[hybrid DFT (HSE06)] interstitial hydrogen near the interface between amorphous La2O3 and the underlying amorphous SiO2, at a depth of 5.5 Å in amorphous La2O3 from interface 1, bonded to 1 La + 1 O for q = +2 and to 4 La for q = -1 (remark: one site in one model; the H stays a proton, with its electrons on the stack's own atoms; this method missed its lab check): isotropic HFCC (139La) of the atom with the largest spin population, charge state 0 = 512.1 MHz
[DFT (r2SCAN)] alpha-SnO in P4/nmm, H_i–H_i, charge +2, C1 symmetry, atom: the defect's H with the shorter distance to its nearest O, with 1 O as neighbours (remark: the structure may be metastable in r2SCAN): on-site force constant along the stiffest axis (all other atoms fixed) = 39.9 eV/Å², second-largest eigenvalue of the single-atom Hessian (all other atoms frozen) = 3.66 eV/Å², on-site force constant along the softest direction (all other atoms fixed) = 1.88 eV/Å², ΔZPE (H − D, harmonic approximation) = 88 meV